Within PBEsol, Ca2Pt6Si (space group C2/m, No. 12) is found to have a lattice parameter a of 9.543 Å, a b lattice parameter of 5.531 Å, a length of lattice vector c of 6.090 Å, a ρ_calc of 13.64 g/cm3, a mean nearest-neighbour distance of 2.532 Å and a cell angle beta (conventional cell) of 104.4 degrees. Within DD-r2SCANH, Sc3Ga2N5 (space group I-4m2, No. 119) (biaxial ε_∥ = -3.6%, (001) plane) is found to have a calculated lowest direct band-gap energy E_dir of 3.122 eV. Ge5Si4C (space group Imm2) (-0.5% biaxial strain in the (001) plane) was studied in r2SCAN, where its mean density of states in a window of roughly ±0.2 eV centred on E_F equals 0.060 states/eV per atom, its energy relative to the unstrained structure equals 0.582 meV/atom and its average in-plane stress (σ_xx + σ_yy)/2 (tensile > 0) equals -0.910 GPa. Ca2Al2Te5 (space group P-3m1, No. 164) (+1.6% biaxial strain in (0001), no Poisson relaxation) was studied in r2SCAN+D3(BJ), where its calculated lowest direct band-gap energy E_dir equals 0.704 eV. Within PBEsol, Rb4SiO4 (space group P-1) (-2% uniaxial strain along [100]) is found to have an atomic volume of 20 Å3/atom. Within PBEsol, Sr2HfNiO6 (space group P4/mmm) (-2.25% biaxial strain in the (110) plane) is found to have a calculated bandgap of 0.0 eV. Within PBEsol, RhNi6Ag (space group P4/mmm, No. 123) is found to have a net magnetic moment μ of 0.6 μB/atom. Within MACE-MPA-0 (machine-learned potential), Lu3SiN (space group Cmcm, No. 63) (remark: without LO-TO splitting) is found to have a highest Γ-point phonon frequency of 429 1/cm. Within PBEsol, Sc3TiN4 (space group P2/c, No. 13) is found to have a calculated bandgap of 0.0 eV. Within PBEsol+U, Sr3Cu2Fe2O5Se2 (space group I4/mmm, No. 139) is found to have a net magnetic moment μ of 0.7 μB/atom. V2MoSi5C8 (space group R3m) was studied in PBEsol, where its calculated bandgap equals 0.0 eV. Within SCAN, Mo2TiSiC4 (space group P3m1, No. 156) is found to have an E_form of 0.2 eV atom⁻¹. Rb4AgI5 (space group Immm, No. 71) was studied in PET-OMat-S+D3(BJ) (machine-learned potential), where its atomic volume equals 44 Å3/atom. CF2OS (space group P21/c, No. 14) was studied in DD-r2SCANH+SOC, where its calculated bandgap equals 7.1 eV. Al3BAs4 (space group Cm, No. 8) (in the Ga3BAs4 lattice) was studied in HSE06, where its calculated bandgap equals 1.5 eV. Within PBEsol, KAu2P (space group I-42d, No. 122) is found to have a lowest ω_opt(Γ) (< 0 if imaginary) of 27.45 1/cm. SrZrTeO6 (space group P312, No. 149) was studied in PBEsol (remark: without LO-TO splitting), where its highest Γ-point phonon frequency equals 668 1/cm. Hf3Co2NiSi3 (space group P3m1, No. 156) was studied in r2SCAN, where its atomic volume equals 16 Å3/atom. SmPt2Zn2 (space group P4/mmm, No. 123) was studied in r2SCAN, where its lowest ω_opt(Γ) (< 0 if imaginary) equals 82.14 1/cm. Ag (space group Fm-3m) (+1.5% biaxial strain in the (110) plane, other dimensions held) was studied in r2SCAN, where its mean density of states in a window of roughly ±0.2 eV centred on E_F equals 0.263 states/eV per atom, its mean magnitude of the group velocity on the Fermi surface equals 14.58 10⁵ m/s, its energy relative to the unstrained structure equals 5.066 meV/atom and its average in-plane stress (σ_xx + σ_yy)/2 (tensile > 0) equals 3.111 GPa. Within PET-OMat-S (machine-learned potential), Zr4CoGa3 (space group Pmm2) is found to have an E_form of -0.5 eV atom⁻¹. KNaTa2O6 (space group Amm2) was studied in PBEsol, where its atomic volume equals 13 Å3/atom. RuIr8 (space group I4/mmm, No. 139) was studied in PBEsol, where its mean density of states in a window of roughly ±0.2 eV centred on E_F equals 0.835 states/eV per atom. Within r2SCAN, ZrTa4 (space group Fmmm) is found to have a mean density of states in a window of roughly ±0.2 eV centred on E_F of 1.387 states/eV per atom. Within SevenNet-l3i5 (machine-learned potential), TiGa7 (space group Fm-3m, No. 225) (in the TiAl7 lattice) is found to have a bulk modulus of 96 GPa. InAl3AsSb3 (space group P3m1, No. 156) was studied in HSE12s, where its calculated lowest direct band-gap energy E_dir equals 0.938 eV. Within PET-OMat-S (machine-learned potential), Cr2FeN (space group P63/mmc) is found to have an E_form of -0.1 eV atom⁻¹. EuZn (space group Pnma, No. 62) was studied in PET-OMat-S (machine-learned potential), where its bulk modulus equals 28 GPa. Within EAM (force field), PdAu4 (space group Immm, No. 71) is found to have a G_H of 31.78 GPa, an aggregate Young's modulus Y (VRH) of 89.81 GPa, a polycrystalline Poisson's ratio ν (Hill average) of 0.413, a polycrystalline longitudinal sound velocity of 3.452 km/s, a polycrystalline transverse sound velocity of 1.330 km/s and a Debye characteristic temperature from elastic data of 176.3 K. alpha-sodium cobalt oxide (under uniaxial strain of -1% in the [1-100] direction) was studied in HSE03, where its calculated lowest direct band-gap energy E_dir equals 3.944 eV. OsSb6O12 (space group R-3, No. 148) was studied in r2SCAN+rVV10, where its mean density of states in a window of roughly ±0.4 eV centred on E_F equals 0.320 states/eV per atom. Within AM05, Rb2MnFeC6N6 (space group Fm-3m, No. 225) (under uniaxial strain of -1% in the [111] direction) is found to have a net magnetic moment μ of 0.1 μB/atom.